{"formula": "Ni-Pt compound Ni6Pt", "sg": "C2/m, no. 12", "xc": "DFT (r2SCAN)", "density of states at the Fermi energy including spin-orbit interaction [per eV per atom]": 1.24, "cohesive energy with SOC [eV/atom]": 4.67}
{"formula": "zirconium iridium silicide Zr3Ir6Si5", "sg": "Pmmn, no. 59", "xc": "DFT (r2SCAN)", "density of states at the Fermi energy including spin-orbit interaction [per eV per atom]": 0.43, "cohesive energy with SOC [eV/atom]": 6.59}
{"formula": "Sc-Pt-Al compound Sc3Pt3Al2", "sg": "P63/mcm, no. 193", "xc": "DFT (r2SCAN)", "density of states at the Fermi energy including spin-orbit interaction [per eV per atom]": 0.62, "cohesive energy with SOC [eV/atom]": 5.49}
{"formula": "Ni-Sn-Bi compound Ni12Sn3Bi", "sg": "P4/mmm, no. 123", "xc": "DFT (r2SCAN)", "density of states at the Fermi energy including spin-orbit interaction [per eV per atom]": 0.28}
{"formula": "Mg6Rh5Bi", "sg": "Immm", "xc": "DFT (r2SCAN)", "density of states at the Fermi energy including spin-orbit interaction [per eV per atom]": 0.31}
{"formula": "hafnium zirconium gold nitride HfZrAuN", "sg": "Cmcm, no. 63", "xc": "DFT (r2SCAN)", "density of states at the Fermi energy including spin-orbit interaction [per eV per atom]": 0.29}
{"formula": "potassium protactinium iridium oxide K2PaIr3O12", "sg": "C2, no. 5", "xc": "DFT (r2SCAN)", "density of states at the Fermi energy including spin-orbit interaction [per eV per atom]": 0.32}
{"formula": "BaPt2Zn2", "sg": "I4/mmm", "xc": "DFT (r2SCAN)", "density of states at the Fermi energy including spin-orbit interaction [per eV per atom]": 0.37}
{"formula": "CrMn2Pt", "sg": "P4/mmm", "xc": "DFT (r2SCAN)", "density of states at the Fermi energy including spin-orbit interaction [per eV per atom]": 0.33, "cohesive energy with SOC [eV/atom]": 4.24}
{"formula": "neptunium americium oxide NpAm4O10", "sg": "I4/mmm, no. 139", "xc": "DFT (r2SCAN)", "density of states at the Fermi energy including spin-orbit interaction [per eV per atom]": 0.75}
{"formula": "hafnium rhodium germanide Hf2RhGe", "sg": "P21/m, no. 11", "xc": "DFT (r2SCAN)", "density of states at the Fermi energy including spin-orbit interaction [per eV per atom]": 0.74}
{"formula": "zirconium tin carbide Zr4SnC2", "sg": "Cmcm, no. 63", "xc": "DFT (r2SCAN)", "density of states at the Fermi energy including spin-orbit interaction [per eV per atom]": 0.39}